Computed values

[r2SCAN+D3(BJ)] MgTe [P-3m1]: crystal density = 3.850 g/cm3, ⟨dNN⟩ = 2.777 Å, a-axis lattice constant = 4.641 Å, c lattice constant = 7.023 Å, mean bond length between the Mg site and its 7 nearest neighbours = 3.078 Å; vs experiment: MgTe (wurtzite, P63mc): density 3.85 g/cm³
[PBEsol] AlCuRh₂ [I4/mmm, #139], in the unit cell of Pt₂CuAl: lowest Γ-point phonon frequency excluding acoustic modes (imaginary reported as negative) = 115.0 cm-1
[SCAN] Mg₂SrAs₂ [I4/mmm, #139]: calculated direct gap Eg,dir = 1.527 eV
[PBEsol] GaZn₂CaSi [I-4m2, #119], in the unit cell of CaZn₂AlSi: mean density of states in a window of roughly ±0.2 eV centred on EF = 0.195 states/eV per atom, direction-averaged ωp = 5.544 eV, intraband plasma frequency ωp (E ∥ ab) = 6.636 eV, unscreened plasma frequency along c = 2.032 eV, direction-averaged ρλ = 17.33 10⁻¹⁶ Ω m², basal-plane ρλ = 12.29 10⁻¹⁶ Ω m²
[PBEsol] SnScTe [P4/nmm, #129], pressurized to 2 GPa: lowest Γ-point phonon frequency excluding acoustic modes (imaginary reported as negative) = 46.29 cm-1
[r2SCAN] Mo₂V₄N₃ [C2, #5]: Debye temperature from elastic wave velocities = 647.3 K
[PET-OMat-S (machine-learned potential)] Sn₂CdPb₂S₅ [R-3m, #166]: cell volume per atom = 25 Å3/atom
[HSE06] Mn₂HfS₆ [P-3m1, #164]: magnetic moment per atom = 0.7 μB per atom